Simulation summary

| compound | symmetry | system | functional | maximum first-shell N–neighbour separation r_max [angstrom] | mean transverse normal strain [%] |
|---|---|---|---|---|---|
| SiGe5N8 | Pm | +2.4% axial strain in the [010] direction | PBE | 1.886 | -0.463 |